DFT results

crystal; space group; theory; net spin moment [μB per atom]
KBaYWO6; F-43m; DFT (r2SCAN); 0.00
LaPd2Sb2; P4/nmm; DFT (r2SCAN); 0.00